| Formula | Symmetry | System | Theory | Remark | Highest-frequency Γ mode without LO–TO splitting [cm-1] | experimental value |
|---|---|---|---|---|---|---|
| VOCl2Br | C2/m, monoclinic | cell parameters taken from TaOCl2Br | rVV10 | without LO-TO splitting | 424 | - |
| LiLa2AuO2Se2 | P-4m2 | - | r2SCAN+D3(BJ)-ATM | without LO-TO splitting | 443 | - |
| TiAl | Fd-3m, cubic | - | SevenNet-0 (machine-learned potential) | without LO-TO splitting | 237 | - |
| NaBO2 | Cmc2_1, orthorhombic | - | PBEsol | without LO-TO splitting | 1441 | - |
| SrCaPd2Si2 | P4mm | - | PBEsol | without LO-TO splitting | 278 | - |
| ThSiSe | I4/mmm, tetragonal | [110], [001] shear strain component = +4.5% | PET-MAD-S 1.6 (machine-learned potential) | without LO-TO splitting | 288 | - |
| Cu2ZnI4 | P-42m, tetragonal | - | PBEsol | without LO-TO splitting | 176 | - |
| CoPt2NiSi2 | R3m, rhombohedral | +1.5% biaxial (0001) strain at constant perpendicular cell length | PBEsol | without LO-TO splitting | 366 | - |
| MgCdZn3Te5 | R3m, rhombohedral | - | PET-OMat-S+D3(BJ) (machine-learned potential) | without LO-TO splitting | 287 | - |
| Zr2MnFeRu4 | I4/mmm, tetragonal | - | PET-OMat-S (machine-learned potential) | without LO-TO splitting | 256 | - |
| ZrIrPtAu | Pmmm, orthorhombic | - | PET-OMat-S (machine-learned potential) | without LO-TO splitting | 177 | - |
| ZnCd2SSe2 | P3m1, trigonal | - | r2SCAN | without LO-TO splitting | 240 | - |
| HfSi3O8 | C2/m, monoclinic | - | PBEsol | without LO-TO splitting | 877 | - |
| CuTl3As2Se2 | P-4m2, tetragonal | - | r2SCAN | without LO-TO splitting | 187 | - |
| TlSe-type InGaTe2 | - | - | PBEsol | without LO-TO splitting | 218 | - |
| cubic CdSe | F-43m, cubic | +3% strain along the [110] axis, no transverse cell relaxation | optB86b-vdW | without LO-TO splitting | 156 | unstrained CdSe (zincblende, F-43m): zone-centre TO phonon 169 cm⁻¹ (300 K) |
| AlB3N4 | P-4m2, tetragonal | uniaxially strained by -1.5% along [110] | r2SCAN | without LO-TO splitting | 1192 | - |
| PdNO2Br6 | Cmmm, orthorhombic | at a pressure of 1.5 GPa | r2SCAN+D3(BJ) | without LO-TO splitting | 2354 | - |
| tetragonal YC2 | - | uniaxially strained by +2% along [110] | CHGNet 0.3.0 (machine-learned potential) | without LO-TO splitting | 1643 | - |
| MgAg6Al | P-6m2, hexagonal | - | PBEsol | without LO-TO splitting | 239 | - |
| Al4InNPAs3 | Cm, monoclinic | - | PET-MAD-S 1.6 (machine-learned potential) | without LO-TO splitting | 676 | - |
| Cs3RbAu2AsP | Pm, monoclinic | - | r2SCAN | without LO-TO splitting | 289 | - |
| Os4Al3Si | P4/mmm, tetragonal | cell parameters taken from Fe4Al3Si | r2SCAN | doubtful: it relaxed to a cell whose proportions differ from the given one's by over 8%; without LO-TO splitting | 461 | - |
| MgCd3S4 | P3m1, trigonal | uniaxially strained by +1.5% along [0001] | PBEsol | without LO-TO splitting | 352 | - |
| RbCN | Pmmn, orthorhombic | cell parameters taken from KCN | r2SCAN | without LO-TO splitting | 2158 | - |
| In2SSe2 | R-3m, rhombohedral | - | PET-OMAD-S+D3(BJ) (machine-learned potential) | without LO-TO splitting | 227 | - |
| Hf3Pt2SSe9 | P3m1 | -0.5% uniaxial strain along [1-100] | rVV10 | without LO-TO splitting | 286 | - |
| NbWSe3Te | P3m1, trigonal | - | rVV10 | without LO-TO splitting | 279 | - |
| MgIrZn2 | P4/mmm, tetragonal | - | vdW-DF-cx | without LO-TO splitting | 317 | - |
| Pb3S2Se | I4/mmm, tetragonal | at a pressure of 2 GPa | r2SCAN | without LO-TO splitting | 193 | - |
| HfPt2Au | P4/mmm, tetragonal | cell parameters taken from HfPt2Ni | HSE06 | without LO-TO splitting | 202 | - |
| Zn4Sb2IBr | I-4, tetragonal | cell parameters taken from Zn4As2IBr | PBEsol | without LO-TO splitting | 265 | - |